First-principles data

C3H6N8 [P-1], at 3 GPa
functional: r2SCAN+D3(BJ)
directional harmonic mean hole mass ⟨1/mh*⟩⁻¹: 3.125 m0

WPt5 [P4/mmm, No. 123], pressurized to 8 GPa
functional: r2SCAN
N(E) within ~0.2 eV of EF: 1.104 states/eV per atom

Ca2Cd3Cu2 [C2/m, No. 12], -1.6% isotropic strain within the (001) plane
functional: BLYP
N(E) within ~0.2 eV of EF: 0.441 states/eV per atom

Be3Hg5S7Se [P3m1, No. 156]
functional: r2SCAN
theoretical density: 6.357 g cm⁻³
average nearest-neighbor distance ⟨dNN⟩: 2.315 angstrom
a: 3.873 angstrom
lattice parameter c: 26.81 angstrom
average Be-site bond length (4 nearest neighbors): 2.258 angstrom

2H-LiTaS2
functional: SevenNet-0 (machine-learned potential)
volume: 15.9 Å^3/atom

CH5NS2 [Pc, No. 7], pressurized to 4 GPa
functional: r2SCAN
calculated minimum direct band gap: 1.499 eV

stibnite Sb2S3, +1.5% (100) biaxial strain, out-of-plane dimension fixed
functional: Hartree-Fock
calculated minimum direct band gap: 6.895 eV
observed: unstrained Sb2S3 (Pnma): smallest direct gap = 1.72 eV (single crystal, optical absorption)

Sr2Mg2ZnGa3Si4 [Cm, No. 8]
functional: PET-OMat-S (machine-learned potential)
remark: without LO-TO splitting
ω_max(Γ): 260 1/cm